DFT results

Zr$_{3}$B$_{2}$N$_{2}$ (space group P$\bar{6}$m2)
functional: r²SCAN
formation energy: -1.52 eV per atom

LiLaMg$_{2}$ (space group F$\bar{4}$3m)
functional: anisotropic Eliashberg theory in r2SCAN
anisotropic Migdal–Eliashberg critical temperature T$_{c}$ calculated with r²SCAN: 0.0 K

rock-salt calcia (space group Fm$\bar{3}$m)
functional: r2SCAN, from the elastic constants
polycrystalline longitudinal sound velocity: 8.19 km s⁻¹
S-wave velocity V$_{S}$ of the polycrystalline aggregate: 4.93 km s⁻¹
Debye temperature θ$_{D}$ calculated from elastic constants: 677 K
expt.: longitudinal speed of sound = 8.094 km/s (300 K, isotropic average from elastic moduli), transverse speed of sound = 4.88 km/s (rock salt, polycrystal), Debye temperature = 654 K (lime, from elastic constants)

BN (boron nitride) (space group P$\bar{6}$m2)
functional: r²SCAN
net magnetization: 0.00 μ_B/atom

Be$_{4}$SeO$_{7}$ (space group F$\bar{4}$3m), temperature: 300
functional: HSE
phonon thermal conductivity along c at room temperature from Boltzmann transport calculations with the HSE06 hybrid functional: 61.73 W/m-K

NaCdBSe$_{3}$ (space group Cc)
functional: r2SCAN+rVV10
net magnetization: 0.00 μ_B/atom

KBaBiNbO6 (space group F-43m), (111) surface
functional: r²SCAN
E$_{surf}$: 0.46 J m⁻²

LiSr2ReO6 (space group I4/m)
functional: r²SCAN
crystal density: 6.34 g cm⁻³
E$_{hull}$ (compound itself excluded from the hull): -26 meV/atom
cohesive energy of the solid: 5.52 eV per atom

tetradymite-type Sb$_{2}$Te$_{2}$Se
functional: Boltzmann equation in r2SCAN+rVV10
proportion of κ$_{L}$ due to wave-like phonon tunnelling at room temperature (Boltzmann equation, r2SCAN): 8.47 %
maximum-to-minimum directional phonon thermal conductivity ratio at room temperature from vdW-corrected r²SCAN: 3.7
κ$_{lat}$ along the lowest-conductivity axis (T = 300 K, BTE, r²SCAN): 0.68 W/m-K
r2SCAN+vdW average phonon linewidth-to-frequency ratio at room temperature: 3.4 %
κ$_{l}$,avg (300 K, phonon BTE, r2SCAN): 1.92 W/m-K

Ti$_{2}$TaO$_{2}$N$_{3}$ (space group Cmcm), temperature: 300
functional: Boltzmann equation in r2SCAN
κ$_{l}$,avg (300 K, phonon BTE, r2SCAN): 10.18 W/m-K
κ$_{lat}$ along the lowest-conductivity axis (T = 300 K, BTE, r²SCAN): 8.49 W/m-K
highest-to-lowest directional ratio of lattice thermal conductivity κ$_{l}$ at room temperature obtained by solving the BTE with r2SCAN force constants: 1.33
mean phonon Γ/ω at room temperature (r2SCAN BTE): 2.54 %
proportion of κ$_{L}$ due to wave-like phonon tunnelling at room temperature (Boltzmann equation, r2SCAN): 5.34 %

InVO4 (space group P21/m), temperature: 300
functional: HSE
phonon thermal conductivity along c at room temperature from Boltzmann transport calculations with the HSE06 hybrid functional: 3.96 W/m-K

ScSiTe$_{3}$ (space group R$\bar{3}$), (0001) surface plane
functional: r2SCAN+rVV10
valence band maximum below the vacuum level: 5.66 eV

double perovskite strontium aluminum tantalate (space group Fm$\bar{3}$m), (110) surface plane
functional: r²SCAN
E$_{surf}$: 1.65 J m⁻²

Lu$_{2}$Cu$_{2}$O$_{5}$ (space group Pna2$_{1}$)
functional: r²SCAN
shear modulus: 59 GPa
Young's modulus: 155 GPa

CsHf$_{3}$Bi$_{5}$ (space group P6/mmm)
functional: r²SCAN
net magnetization: 0.00 μ_B/atom

cubic antiperovskite rubidium auride oxide
functional: HSE
calculated bandgap: 1.03 eV